At the r2SCAN+rVV10 level, the reaction OH* + aniline → NHPh* + H2O (surface group's replacement) on α-cristobalite SiO2(101) with 4.9 single silanols per nm² (1.63 nm² cell) (remark: not checked against measurements) shows an adsorption energy before reaction (negative if bound) of -0.80 eV, a reaction energy (from the separated reactants to the separated products) of 0.25 eV, a reaction energy (from the separated reactants to the separated products, at the best site found) of 0.17 eV, a reaction energy (from the separated reactants to the adsorbed products, before desorption) of -0.02 eV and a desorption energy of the gaseous product of 0.27 eV.
At the HSE06-D3(BJ)//r2SCAN+rVV10 with a ωB97M-V cluster correction level, the etch step (*Si)GeH2(OH) + H2O(g) → *SiH + GeH2(OH)2(g) (H2O breaking the last Ge-Si back bond) on H-covered Si(111) with one adatom bound to each topmost Si (1.15 nm² surface cell) (remark: not checked against measurements; the reference surface relaxed to a lower form) shows an adsorption energy before reaction (negative if bound) of -0.34 eV, a reaction energy (from the separated reactants to the separated products) of 0.16 eV, a reaction energy (from the separated reactants to the adsorbed products, before desorption) of -0.06 eV and a desorption energy of the gaseous product of 0.22 eV.